Formula & System & Theory & Remark & Result \\
\hline
OH-terminated amorphous Ta$_{2}$O$_{5}$ (4.7 OH nm⁻²) & reaction Ru(tmm)(CO)3 → Ru(tmm)(CO)2* + CO (Ru(tmm)(CO)3 = tricarbonyl(trimethylenemethane)ruthenium) at a full inhibitor layer of butylphosphonic acid (bound by BuPO3H2 + OH* → PC4H10O3* + H2O; 4.7 per nm²), less one molecule per cell,, lateral cell area: 1.27 nm² & r²SCAN+rVV10 & not checked against measurements; a surface atom is drawn up, over an unknown barrier; one patch of a glass that a learned potential made; the reference layer relaxed to a lower form; the slab has a lower form & overall reaction energy, separated reactants to separated products 2.51 eV \\
bare (001) face of TiSi$_{2}$ in the C54 structure (Strukturbericht notation) & reaction C2H5O* + H2O → EtOH + OH* at a full inhibitor layer of ethanol (bound by EtOH → C2H5O* + H*; 5.1 per nm²), lateral cell area: 1.57 nm² & rev-vdW-DF2//r²SCAN+rVV10 & r2SCAN+rVV10 missed its lab check on layers' densities and losses; other bonds change too; the reference surface relaxed to a lower form; the slab has a lower form; the surface rearranged as it relaxed & energy of the adsorbed products relative to the separated reactants -0.42 eV; overall reaction energy, separated reactants to separated products 0.51 eV; reaction energy for desorption of the gaseous product 0.92 eV \\
clean Mo(110) & reaction Si(NCO)4 → Si(NCO)3* + NCO* at a full inhibitor layer of aniline (bound by aniline → C6H6N* + ½ H2; 2.6 per nm²), lateral cell area: 1.54 nm² & rev-vdW-DF2//r²SCAN+rVV10 & not checked against measurements & energy of the adsorbed products relative to the separated reactants 0.60 eV \\
disordered RuO$_{2}$ adlayer on Ru(0001) with surface OH coverage of 3.8 per nm² (model of native RuOx on Ru) & reaction O-H* + MoO2Br2 → O-MoOBr2(OH)*, lateral cell area: 1.57 nm² & r²SCAN+rVV10 & not checked against measurements; one patch of a glass that a learned potential made; other bonds change too & energy of the adsorbed products relative to the separated reactants -1.14 eV \\
β-Si3N4(0001) with 6.0 OH and 6.0 NH per nm² & reaction N-H* + Ru(C6H6)(chd) → N-Ru(chd)(C6H6·H)* (Ru(C6H6)(chd) = (benzene)(1,3-cyclohexadiene)ruthenium), 1.50 nm² cell & r²SCAN+rVV10 & not checked against measurements; other bonds change too; the path runs on past a lower product; the slab has a lower form & energy of the adsorbed products relative to the separated reactants 2.38 eV \\
OH-terminated amorphous HfO$_{2}$ (6.7 OH nm⁻²) & reaction Hf(NO3)4 → Hf(NO3)3* + NO3* at a full inhibitor layer of acetic acid (bound by AcOH + OH* → C2H3O2* + H2O; 6.7 per nm²), lateral cell area: 1.19 nm² & ωB97M-V//r²SCAN+rVV10 & not checked against measurements; a surface atom is drawn up, over an unknown barrier; one patch of a glass that a learned potential made & energy of the adsorbed products relative to the separated reactants 0.41 eV \\
hydrogen-terminated silicon (110) surface with one H atom on each topmost Si & reaction Si-H* + Hf(NEtMe)4 → Si-NEtMe* + HfH(NEtMe)3 (Hf(NEtMe)4 = tetrakis(ethylmethylamido)hafnium), lateral cell area: 1.25 nm² & ωB97M-V//r²SCAN+rVV10 & not checked against measurements & overall reaction energy, separated reactants to separated products 0.56 eV \\
distorted cubic TaN(100), bare & reaction hexyne → C6H9* + H* (by C-H scission, with the H going to the surface's N; hexyne = 3-hexyne), lateral cell area: 1.54 nm² & optB88-vdW//r²SCAN+rVV10 & not checked against measurements; a structure isn't fully relaxed; its electronic state is in doubt; other bonds change too; the ideal slab's distortion is peculiar to this cell & energy of the adsorbed products relative to the separated reactants -1.99 eV \\
(0001)-oriented 4H-SiC whose topmost Si atoms each carry one chemisorbed H & reaction Si-H* + Ru(dmbd)(CO)3 → Si-Ru(CO)3(dmbd·H)* (Ru(dmbd)(CO)3 = tricarbonyl(2,3-dimethylbutadiene)ruthenium), lateral cell area: 0.98 nm² & HSE06-D3(BJ)//r²SCAN+rVV10 & not checked against measurements; on the hexagonally stacked one of this polytype's two terraces & energy of the adsorbed products relative to the separated reactants 0.94 eV \\
native oxide of molybdenum, modeled as amorphous MoO$_{3}$ with 4.1 OH per nm² & reaction O-H* + Ru(EtCp)2 → O-Ru(EtCp)* + EtCpH (Ru(EtCp)2 = bis(ethylcyclopentadienyl)ruthenium) at a full inhibitor layer of pyridine (bound by pyridine → C5H4N* + H*; 2.0 per nm²), lateral cell area: 1.46 nm² & r²SCAN+rVV10 & not checked against measurements; a structure isn't fully relaxed; one patch of a glass that a learned potential made & energy of the adsorbed products relative to the separated reactants 0.13 eV; overall reaction energy, separated reactants to separated products 1.31 eV \\
clean tungsten-terminated WC(0001) & reaction Ru(tmm)(CO)3 → Ru(tmm)(CO)2* + CO* (Ru(tmm)(CO)3 = tricarbonyl(trimethylenemethane)ruthenium), lateral cell area: 0.88 nm² & optB88-vdW//r²SCAN+rVV10 & not checked against measurements & energy of the adsorbed products relative to the separated reactants -5.32 eV \\
bare NiAl(110) & reaction Ru(dmbd)(CO)3 → C9H9O3Ru* + H* (by C-H scission; Ru(dmbd)(CO)3 = tricarbonyl(2,3-dimethylbutadiene)ruthenium), 0.92 nm² cell & rev-vdW-DF2//r²SCAN+rVV10 & not checked against measurements; other bonds change too & energy of the adsorbed products relative to the separated reactants -0.85 eV \\
bare Cu(111) & reaction HfCp2Me2 → Hf(C5H5)2Me* + Me* (HfCp2Me2 = bis(cyclopentadienyl)dimethylhafnium) at a full inhibitor layer of pyridine (bound by pyridine → C5H4N* + ½ H2; 4.7 per nm²), less one molecule per cell,, 1.48 nm² cell & rev-vdW-DF2//r²SCAN+rVV10 & not checked against measurements & energy of the adsorbed products relative to the separated reactants 0.42 eV \\
(111) face of TiN with a complete fluorine adlayer in the bulk-continuation nitrogen sites & reaction F* + MoOCl4 → Cl* + MoOFCl3, lateral cell area: 0.93 nm² & RPBE//r²SCAN+rVV10 & not checked against measurements; a structure isn't fully relaxed; other bonds change too; the product isn't quite the equation's & overall reaction energy, separated reactants to separated products 2.34 eV \\
OH-covered wurtzite CoO(0001) (5.7 bridging OH/nm²) as a model for the native oxide on Co & reaction C3H9OSi* + H2O → C3H10OSi + OH* at a full inhibitor layer of (dimethylamino)trimethylsilane (bound by SiMe3(NMe2) + H* → SiC3H9* + C2H7N; 2.8 per nm²), lateral cell area: 1.40 nm² & rev-vdW-DF2//r²SCAN+rVV10 & r2SCAN+rVV10 missed its lab check on layers' densities and losses; this method nearly closes the oxide's gap & energy of the adsorbed products relative to the separated reactants -0.15 eV; overall reaction energy, separated reactants to separated products 0.68 eV; reaction energy from the separated reactants to the separated products, with the surface annealed 0.58 eV; reaction energy for desorption of the gaseous product 0.83 eV \\
amorphous SiO2 with 4.1 OH per nm² & reaction C6H15Si* + H2O → C6H16OSi + H* at a full inhibitor layer of butyl(dimethylamino)dimethylsilane (bound by SiMe2(nBu)(NMe2) + H* → SiC6H15* + C2H7N; 2.1 per nm²), 1.45 nm² cell & HSE06-D3(BJ)//r²SCAN+rVV10 & r2SCAN+rVV10 missed its lab check on layers' densities and losses; one patch of a glass that a learned potential made; the slab has a lower form & energy of the adsorbed products relative to the separated reactants -0.20 eV; overall reaction energy, separated reactants to separated products 0.98 eV; reaction energy for desorption of the gaseous product 1.18 eV \\